Calculated properties

r2SCAN+rVV10 run on CrVAs2O6 [P-31c] finished: ΔHf = -2.0 eV/atom
DFT-r2SCAN run on LiMg2Be2B [R-3m] finished: ΔHf = 0.0 eV/atom
r2SCAN+rVV10 run on ordered Mg0.8Cd0.2S [R-3m] finished: ΔHf = -1.5 eV/atom
DFT-r2SCAN run on TaFeSi [Pnma] finished: ΔHf = -0.5 eV/atom
r2SCAN+rVV10 run on NaNi2Se4 [C2/m] finished: ΔHf = -0.5 eV/atom
DFT-r2SCAN run on Tl2HgI4 [P21] finished: ΔHf = -0.6 eV/atom
DFT-PBE run on yttrium antimonide [P63/mmc], ISPIN = 1 finished: ΔHf = -1.1 eV/atom; vs lab value: YSb (NaCl type, Fm-3m): formation enthalpy = -1.15 eV/atom
DFT-r2SCAN run on Fe2RhGe [F-43m] finished: ΔHf = -0.2 eV/atom
r2SCAN+U run on KAgCrO4 [P1], ISPIN = 1 finished: ΔHf = -1.6 eV/atom
DFT-r2SCAN run on SbBO3 [P21/c], ISPIN = 1 finished: ΔHf = -1.9 eV/atom
r2SCAN+rVV10 run on yttrium oxyiodide [P4/nmm] finished: ΔHf = -3.0 eV/atom
DFT-r2SCAN run on MgB2C2 [Cmce] finished: ΔHf = -0.2 eV/atom
DFT-r2SCAN run on cubic perovskite strontium molybdate(IV) finished: ΔHf = -2.6 eV/atom; vs lab value: formation enthalpy = -295.6 kcal/mol (298 K)
DFT-r2SCAN run on CaFe3O5 [Cmcm] finished: ΔHf = -2.0 eV/atom
DFT-r2SCAN run on Dion–Jacobson layered perovskite CsLaTa2O7 finished: ΔHf = -3.2 eV/atom
DFT-PBE run on LiYB4 [Cmmm] finished: ΔHf = -0.4 eV/atom
r2SCAN+U run on CdFeF4 [P21/c] finished: ΔHf = -2.5 eV/atom
DFT-r2SCAN run on RbK2AlF6 [Fm-3m] finished: ΔHf = -3.4 eV/atom
DFT-r2SCAN run on strontium azide [I4/mcm] finished: ΔHf = -0.2 eV/atom; vs lab value: Sr(N3)2 (Fddd): formation enthalpy = 1.7 kcal/mol
DFT-PBE run on magnesium tungstate [C2] finished: ΔHf = -2.4 eV/atom; vs lab value: MgWO4 (P2/c): formation enthalpy = -345.2 kcal/mol (298 K)
HSE06+D3 run on AgAu5I6 [C2/m] finished: ΔHf = 0.0 eV/atom
r2SCAN+rVV10 run on NbTe2IBr5 [P-1] finished: ΔHf = -0.6 eV/atom
DFT-PBE run on ScMgAg [P-62m] finished: ΔHf = -0.2 eV/atom
DFT-PBE run on Rb2PtSb2 [Cmcm] finished: ΔHf = -0.5 eV/atom